DFT results

When Co-substituted Ir(100) (one host atom replaced in the top layer) is calculated with BEEF-vdW on rescaled rev-vdW-DF2 geometries (remark: the same calculation in rev-vdW-DF2 missed its lab check on pure metals; the real surface reconstructs, unlike this one), the substitution energy (Co taken from ferromagnetic solid Co, Ir returned to solid Ir) is 0.05 eV and the segregation energy (from the like site 3.8 Å deep, negative if this site is favored) is -0.14 eV.

When hafnium incorporated at one Si lattice site 6.1 Å beneath the CoSi2(111) surface (Si-terminated) is calculated with rev-vdW-DF2 (remark: this method missed its lab check on pure metals; the thin clean slab is slightly more stable with its upper planes slid), the substitution energy (Hf taken from solid Hf, Si returned to solid Si) is 0.36 eV.

We ran r2SCAN+rVV10 on rescaled rev-vdW-DF2 geometries on I in place of one Pt atom 4.0 Å below the Si-terminated PtSi(011) surface (axes b < a < c) (remark: the same calculation in rev-vdW-DF2 missed its lab check on pure metals; a whole plane shifted sideways, so it may depend on the slab's size; metastable, as a structure with a displaced host atom lies over 1 eV lower) and found that its substitution energy (I taken from gaseous HI minus ½ H2, Pt returned to solid Pt) is 6.41 eV.

We ran RPBE on rescaled rev-vdW-DF2 geometries on the NiSi(111) slab with one N atom substituted at the Si site 0.3 Å below its Ni/Si-terminated surface (axis convention b < a < c, N relaxes away from the substitutional site) (remark: the same calculation in rev-vdW-DF2 missed its lab check on pure metals) and found that its substitution energy (N taken from gaseous NH3 minus 3/2 H2, Si returned to solid Si) is 1.93 eV and its segregation energy (from the like site 4.9 Å deep, negative if this site is favored) is -2.17 eV.

We ran rev-vdW-DF2 on one copper atom incorporated on the cobalt sublattice of CoSi at 3.0 Å below the Co/Si-terminated (100) face (remark: this method missed its lab check on pure metals; the clean slab may be magnetic) and found that its substitution energy (Cu taken from solid Cu, Co returned to ferromagnetic solid Co) is 1.10 eV.

When C in place of one Ti atom 1.1 Å below the Si/Ti-terminated Ti5Si3(0001) surface (C relaxes off the site) is calculated with BEEF-vdW on rescaled rev-vdW-DF2 geometries (remark: the same calculation in rev-vdW-DF2 missed its lab check on pure metals), the substitution energy (C taken from gaseous CH4 minus 2 H2, Ti returned to solid Ti) is 5.22 eV and the segregation energy (from the like site 3.8 Å deep, negative if this site is favored) is -0.02 eV.

We ran RPBE on rescaled rev-vdW-DF2 geometries on Ru in place of one Mo atom in the top plane of the stepped Mo(321) surface (remark: the same calculation in rev-vdW-DF2 missed its lab check on pure metals) and found that its substitution energy (Ru taken from solid Ru, Mo returned to solid Mo) is -0.27 eV and its segregation energy (from the like site 4.0 Å deep, negative if this site is favored) is -0.78 eV.

We ran r2SCAN+rVV10 on rescaled rev-vdW-DF2 geometries on Ge in place of one Ta atom 4.0 Å below the Al-terminated Al3Ta(110) surface (Ge relaxes off the site) (remark: the same calculation in rev-vdW-DF2 missed its lab check on pure metals) and found that its substitution energy (Ge taken from solid Ge, Ta returned to solid Ta) is 2.76 eV.

When Ir-for-Ni substitution in amorphous Ni55W45 (unweighted average over sites) is calculated with RPBE on r2SCAN geometries (remark: not checked against measurements; a learned potential made the glass), the substitution energy (against bulk Ir and bulk Ni) is -0.21 eV.

When Hf in place of one Rh atom 3.3 Å below the Si-terminated MnP-type RhSi(011) surface (axes b < a < c) is calculated with RPBE on rescaled rev-vdW-DF2 geometries (remark: the same calculation in rev-vdW-DF2 missed its lab check on pure metals), the substitution energy (Hf taken from solid Hf, Rh returned to solid Rh) is 1.15 eV.

We ran RPBE on rescaled rev-vdW-DF2 geometries on N_Co in FM Co(0001) (site depth 4.0 Å) (N displaced from the lattice site after relaxation) (remark: the same calculation in rev-vdW-DF2 missed its lab check on pure metals) and found that its substitution energy (N taken from gaseous NH3 minus 3/2 H2, Co returned to ferromagnetic solid Co) is 3.06 eV.

When Zn in place of one Ru atom 0.8 Å below the stepped Ru(10-15) surface is calculated with rev-vdW-DF2 (remark: this method missed its lab check on pure metals), the substitution energy (Zn taken from solid Zn, Ru returned to solid Ru) is -0.65 eV and the segregation energy (from the like site 3.9 Å deep, negative if this site is favored) is -1.08 eV.

We ran RPBE on rescaled rev-vdW-DF2 geometries on the P_Pd defect 4.5 Å below the Pd(111) surface (remark: the same calculation in rev-vdW-DF2 missed its lab check on pure metals) and found that its substitution energy (P taken from gaseous PH3 minus 3/2 H2, Pd returned to solid Pd) is -0.81 eV.

When one nickel atom incorporated on the tantalum sublattice of TaSi2 at 1.2 Å below the silicon-terminated (10-12) face is calculated with BEEF-vdW on rescaled rev-vdW-DF2 geometries (remark: the same calculation in rev-vdW-DF2 missed its lab check on pure metals), the substitution energy (Ni taken from ferromagnetic solid Ni, Ta returned to solid Ta) is 0.85 eV and the segregation energy (from the like site 4.2 Å deep, negative if this site is favored) is -1.51 eV.

When I in place of one Sc atom 0.2 Å below the Al/Sc-terminated Al3Sc(111) surface (I relaxes off the site) is calculated with BEEF-vdW on rescaled rev-vdW-DF2 geometries (remark: the same calculation in rev-vdW-DF2 missed its lab check on pure metals), the substitution energy (I taken from gaseous HI minus ½ H2, Sc returned to solid Sc) is 0.65 eV and the segregation energy (from the like site 4.9 Å deep, negative if this site is favored) is -4.86 eV.

When Rh-for-Mo substitution in amorphous Mo2C (unweighted average over sites) is calculated with r2SCAN (remark: not checked against measurements; a learned potential made the glass), the substitution energy (against bulk Rh and bulk Mo) is 0.09 eV.

When As in place of one Ir atom 3.5 Å below the Si-terminated IrSi(011) surface (axes b < a < c) is calculated with BEEF-vdW on rescaled rev-vdW-DF2 geometries (remark: the same calculation in rev-vdW-DF2 missed its lab check on pure metals; a whole plane shifted sideways, so it may depend on the slab's size), the substitution energy (As taken from gaseous AsH3 minus 3/2 H2, Ir returned to solid Ir) is 1.70 eV.

When I in place of one Ru atom 4.2 Å below the Al/Ru-terminated RuAl(110) surface is calculated with rev-vdW-DF2 (remark: this method missed its lab check on pure metals), the substitution energy (I taken from gaseous HI minus ½ H2, Ru returned to solid Ru) is 3.67 eV.

We ran RPBE on rescaled rev-vdW-DF2 geometries on RuSi(110) (CsCl prototype, Ru/Si termination) with Mo on one Si site 2.1 Å deep (remark: the same calculation in rev-vdW-DF2 missed its lab check on pure metals) and found that its substitution energy (Mo taken from solid Mo, Si returned to solid Si) is 1.57 eV and its segregation energy (from the like site 4.2 Å deep, negative if this site is favored) is -0.58 eV.

We ran BEEF-vdW on rescaled rev-vdW-DF2 geometries on the In_Cu defect 5.4 Å below the Cu(100) surface (remark: the same calculation in rev-vdW-DF2 missed its lab check on pure metals) and found that its substitution energy (In taken from gaseous InH3 minus 3/2 H2, Cu returned to solid Cu) is -1.69 eV.

When one zinc atom incorporated on the silicon sublattice of ScSi at 2.1 Å below the scandium-terminated (010) face (axes c < a < b) is calculated with RPBE on rescaled rev-vdW-DF2 geometries (remark: the same calculation in rev-vdW-DF2 missed its lab check on pure metals; run without spin, though it may be magnetic), the substitution energy (Zn taken from solid Zn, Si returned to solid Si) is 0.86 eV.

We ran BEEF-vdW on rescaled rev-vdW-DF2 geometries on one antimony atom incorporated on the titanium sublattice of Al3Ti at 4.0 Å below the aluminum-terminated (110) face (Sb displaced from the lattice site after relaxation) (remark: the same calculation in rev-vdW-DF2 missed its lab check on pure metals) and found that its substitution energy (Sb taken from gaseous SbH3 minus 3/2 H2, Ti returned to solid Ti) is 1.19 eV.

We ran rev-vdW-DF2 on one fluorine atom incorporated substitutionally on the silicon sublattice of TiSi2 (C54 phase) 2.8 Å below the Si/Ti-terminated (131) surface (axis convention a < b < c) (remark: this method missed its lab check on pure metals) and found that its substitution energy (F taken from gaseous HF minus ½ H2, Si returned to solid Si) is 1.78 eV and its segregation energy (from the like site 4.6 Å deep, negative if this site is favored) is -0.12 eV.

We ran rev-vdW-DF2 on In-substituted Rh(100) (one host atom replaced in the top layer) (remark: this method missed its lab check on pure metals) and found that its substitution energy (In taken from gaseous InH3 minus 3/2 H2, Rh returned to solid Rh) is -3.84 eV and its segregation energy (from the like site 3.7 Å deep, negative if this site is favored) is -1.60 eV.